Task: estimate the r²SCAN+rVV10 result for NbTeSe [R3m].
Answer: net moment 0.3 μB/atom

Task: estimate the r2SCAN meta-GGA result for the (10-10) surface of C14 YOs2 [P63/mmc] (ending in Y2Os over 2 Os).
Answer: tensile surface stress averaged over directions 3.8 N/m

Task: estimate the r2SCAN meta-GGA result for a (10-11) slab of Dy2 O3 [P-3m1, trigonal] (half a plane of O termination above Dy, from the bulk band edges) (remark: 4f levels left out).
Answer: ionization energy 6.2 eV

Task: estimate the r2SCAN meta-GGA result for a neutral vanadium monovacancy in Ba1 O6 V2 [C222, orthorhombic] (site 8l at 0.18 0.43 0.26, V-rich).
Answer: defect formation energy 11.1 eV